With SOGGA, we obtain for tetragonal MgNa$_{2}$SnS$_{4}$ (P-42m) a volume of 25.6 Å³ per atom.
With r²SCAN, we obtain for monoclinic SrCu$_{2}$F$_{6}$ (C2/m) a mean distance from the Cu site to its 6 nearest neighbours of 2.079 Å.